Computed values

With HSE06 on r2SCAN geometries, we obtain for orthorhombic Pmc2₁ MgZnO2 with Nb at 2.6×10²¹ cm⁻³ on 12.5% of Mg sites (ordered alloy phase, periodic dopants in the neutral charge state, undoped r2SCAN lattice vectors, spin-orbit effects omitted) (remark: not checked against measurements) a calculated Nb d in-gap level position (majority spin, mean) relative to the valence band maximum of 3.53 eV, a calculated bottom of the majority-spin Nb d level in the gap, above the valence band edge of 3.50 eV, a calculated top of the majority-spin Nb d impurity band in the band gap, measured from the valence band maximum of 3.57 eV, a filling of the majority-spin niobium d level in the gap of 100 % and a Nb-projected weight of the spin-majority Nb d gap state of 80 %.